| formula | symmetry | system | method | result | experimental value |
|---|---|---|---|---|---|
| orthorhombic BaSrSnO4 | #63 | La substitutional on Sr, substitution level 1/6 | DFT (r2SCAN) | cell parameter a 5.846 angstrom; b lattice parameter 13.01 angstrom; unit cell dimension c 5.850 angstrom; ⟨d⟩ from the doped site to its 9 NNs 2.713 angstrom; change in cell volume per atom 1.428 % | - |
| monoclinic Ba8Te4PS15 | #8 | - | hybrid DFT (HSE06) | cell parameter a 14.49 angstrom; b lattice parameter 13.38 angstrom; unit cell dimension c 9.566 angstrom | - |
| Hf2CrN3 | P-3m1 | Al substituting for Cr, 1 in 8 | DFT (r2SCAN) | cell parameter a 3.144 angstrom; unit cell dimension c 14.93 angstrom; ⟨d⟩ from the doped site to its 6 NNs 2.084 angstrom; change in cell volume per atom -0.140 % | - |
| Ga2PSb | P3m1 | - | DFT (r2SCAN) | cell parameter a 4.089 angstrom; unit cell dimension c 13.48 angstrom | - |
| MgFeIr2 | P4/mmm | - | DFT (PBEsol) | cell parameter a 2.743 angstrom; unit cell dimension c 7.333 angstrom | - |
| delafossite LaCuO2 | R-3m | Bi substituting for Cu, 1 in 8 | DFT (r2SCAN) | cell parameter a 3.849 angstrom; unit cell dimension c 17.30 angstrom; ⟨d⟩ from the doped site to its 2 NNs 2.257 angstrom; change in cell volume per atom 2.254 % | - |
| tetragonal Al2B3N5 | #119 | Ga substitutional on B (site 2 of 2), dopant: Ga, 6.67% | hybrid DFT (HSE06) | cell parameter a 2.761 angstrom; unit cell dimension c 20.17 angstrom; ⟨d⟩ from the doped site to its 4 NNs 1.889 angstrom; change in cell volume per atom 2.692 % | - |
| tetragonal Cs3MnF7 | #127 | K substitutional on Cs (10-fold site), substitution level 1/12 | DFT (r2SCAN) | cell parameter a 8.294 angstrom; unit cell dimension c 6.182 angstrom; ⟨d⟩ from the doped site to its 10 NNs 2.983 angstrom; change in cell volume per atom -1.849 % | - |
| δ-Al3Ni2 | P-3m1 | - | DFT (r2SCAN) | cell parameter a 4.001 angstrom; unit cell dimension c 4.874 angstrom; ρ 4.873 g cm⁻³; mean nearest-neighbour (NN) spacing 2.421 angstrom; min. internuclear distance 2.418 angstrom | a = 4.04 Å (δ, hP5), density = 4.9 g/cm³ |
| Ta4AlC3 | P63/mmc | Zr substituting for Al, 12.5% Zr | DFT (r2SCAN) | cell parameter a 3.122 angstrom; unit cell dimension c 24.46 angstrom; ⟨d⟩ from the doped site to its 12 NNs 3.061 angstrom; change in cell volume per atom 1.001 % | - |
| tetragonal SrRuP | #129 | - | DFT (r2SCAN) | cell parameter a 4.020 angstrom; unit cell dimension c 9.078 angstrom; ρ 4.973 g cm⁻³; mean nearest-neighbour (NN) spacing 2.624 angstrom; min. internuclear distance 2.328 angstrom | - |
| hexagonal Al2PAs | #187 | Si substitutional on As, substitution level 1/9 | DFT (r2SCAN) | cell parameter a 3.653 angstrom; unit cell dimension c 5.885 angstrom; ⟨d⟩ from the doped site to its 6 NNs 2.583 angstrom; change in cell volume per atom -0.028 % | - |